We ran r²SCAN on SrAl2Ge2 in Pnma and found that its 450 nm reflectance is 57 %, its 550 nm reflectance is 52 %, its 633 nm reflectance is 51 % and its 650 nm reflectance is 50 %.
We ran r²SCAN on YMg7 in P-6m2 and found that its 450 nm reflectance is 68 %, its 550 nm reflectance is 78 %, its 633 nm reflectance is 81 % and its 650 nm reflectance is 81 %.
We ran r²SCAN on orthorhombic Ca₃Ag₂Ga₉ in #71 and found that its 450 nm reflectance is 62 %, its 550 nm reflectance is 64 %, its 633 nm reflectance is 64 % and its 650 nm reflectance is 63 %.
We ran r²SCAN on Sc2Pd2Zn in Immm and found that its 450 nm reflectance is 40 %, its 550 nm reflectance is 43 %, its 633 nm reflectance is 54 % and its 650 nm reflectance is 56 %.
We ran r²SCAN on cubic HfCu₂Zn in #225 and found that its 450 nm reflectance is 33 %, its 550 nm reflectance is 47 %, its 633 nm reflectance is 59 % and its 650 nm reflectance is 58 %.
We ran r²SCAN on hexagonal Ti₄AuC₂Bi in #187 and found that its 450 nm reflectance is 46 %, its 550 nm reflectance is 51 %, its 633 nm reflectance is 56 % and its 650 nm reflectance is 57 %.
When tetragonal VMoPt₂ in #123 is calculated with r²SCAN, the 450 nm reflectance is 62 %, the 550 nm reflectance is 63 %, the 633 nm reflectance is 63 % and the 650 nm reflectance is 63 %.
We ran r²SCAN on Sr2PtCu3As4 in P-4m2 and found that its 450 nm reflectance is 34 %, its 550 nm reflectance is 32 %, its 633 nm reflectance is 45 % and its 650 nm reflectance is 48 %.
When tetragonal Sc₄OsHg₃ in #123 is calculated with r²SCAN, the 450 nm reflectance is 47 %, the 550 nm reflectance is 48 %, the 633 nm reflectance is 49 % and the 650 nm reflectance is 49 %.
We ran r²SCAN on orthorhombic Sr₃Au₄Al₄ in #71 and found that its 450 nm reflectance is 45 %, its 550 nm reflectance is 48 %, its 633 nm reflectance is 55 % and its 650 nm reflectance is 56 %.
We ran r²SCAN on ScMg12 in I4/mmm and found that its 450 nm reflectance is 82 %, its 550 nm reflectance is 81 %, its 633 nm reflectance is 79 % and its 650 nm reflectance is 79 %.
We ran r²SCAN on hexagonal LaRuZn in #189 and found that its 450 nm reflectance is 59 %, its 550 nm reflectance is 65 %, its 633 nm reflectance is 67 % and its 650 nm reflectance is 67 %.
When orthorhombic Hf₄Zr₃Ti in #25 is calculated with r²SCAN, the 450 nm reflectance is 55 %, the 550 nm reflectance is 60 %, the 633 nm reflectance is 60 % and the 650 nm reflectance is 60 %.
We ran r²SCAN on Sr2Au3Ga4Ge in P-4m2 and found that its 450 nm reflectance is 53 %, its 550 nm reflectance is 60 %, its 633 nm reflectance is 66 % and its 650 nm reflectance is 66 %.
We ran r²SCAN on cubic CaYZnGa in #216 and found that its 450 nm reflectance is 61 %, its 550 nm reflectance is 55 %, its 633 nm reflectance is 50 % and its 650 nm reflectance is 49 %.
We ran r²SCAN on orthorhombic AgZn₆Ga in #38 and found that its 450 nm reflectance is 75 %, its 550 nm reflectance is 89 %, its 633 nm reflectance is 92 % and its 650 nm reflectance is 92 %.